First-principles data

According to DFT (r2SCAN), the orthorhombic GaNb$_{3}$O$_{9}$ (210) surface in Pmc2$_{1}$ (terminated by 2 O over O) has a surface energy per unit area of 0.74 J/m^2. According to DFT (r2SCAN), the orthorhombic Zr$_{2}$Cr$_{4}$Si$_{5}$ (101) surface in Ibam (terminated by Si over Zr and Si) has a surface energy per unit area of 1.78 J/m^2. At the DFT (r2SCAN) level, the (10-14) surface of La2MgGeO6 in R-3 (ending in O over O and La2MgGeO2) shows a surface energy per unit area of 1.26 J/m^2. At the r2SCAN+U level, the (10-2) surface of SrAg2MnV2O8 in C2/c (ending in O over O, O and V) shows a surface energy per unit area of 0.61 J/m^2. According to r2SCAN+U, the (001) surface of SrZnCr(PO4)2 in P-1 (ending in Sr over O) has a surface energy per unit area of 0.74 J/m^2. At the DFT (r2SCAN) level, the (112) surface of LaGa2Al2 in I4/mmm (ending in Ga over LaAl2) shows a surface energy per unit area of 0.80 J/m^2. According to r2SCAN+rVV10, the (011) surface of Ca(H2SO4)2(HSO4)2 in P-1 (ending in O (out of SO3) over H, SO2 (out of SO3) and O) has a surface energy per unit area of 0.35 J/m^2. At the DFT (r2SCAN) level, the rhombohedral Fe$_{3}$Ga$_{2}$ (01$\bar{1}$5) surface in R$\bar{3}$m (terminated by Fe$_{3}$Ga$_{2}$ over Fe$_{3}$Ga$_{2}$) shows a surface energy per unit area of 1.45 J/m^2. At the r2SCAN+U level, the (1 0 0) facet of orthorhombic perovskite lanthanum chromite (terminated by 2 O, with La beneath) shows a surface energy per unit area of 1.59 J/m^2. According to DFT (r2SCAN), the (10-3) surface of Ca13Rh2 in P-1 (ending in Ca (out of Ca13Rh2) over Ca12Rh2 (out of Ca13Rh2) and Ca13Rh2) has a surface energy per unit area of 0.55 J/m^2. According to DFT (r2SCAN), the (10-14) surface of BaAl2O(BO3)2 in R32 (ending in AlO over O) has a surface energy per unit area of 0.83 J/m^2. According to DFT (r2SCAN), the monoclinic AuAsO$_{4}$ (10$\bar{1}$) surface in C2/c (terminated by O over O and AuAs) has a surface energy per unit area of 0.67 J/m^2. At the DFT (r2SCAN) level, the (0001) surface of Zr5C4O in R-3m (ending in half a plane of O over Zr) shows a surface energy per unit area of 1.27 J/m^2. According to DFT (r2SCAN), the tetragonal LaNiRuB$_{2}$ (001) surface in I$\bar{4}$m2 (terminated by half a layer of La over B) has a surface energy per unit area of 1.54 J/m^2. At the DFT (r2SCAN) level, the orthorhombic MnSn$_{3}$ (100) surface in Cmce (terminated by 2 Sn over Mn) shows a surface energy per unit area of 0.50 J/m^2. At the r2SCAN+rVV10 level, the orthorhombic GaBr$_{2}$ (001) surface in Pnna (terminated by 2 Br over GaBr$_{2}$) shows a surface energy per unit area of 0.13 J/m^2.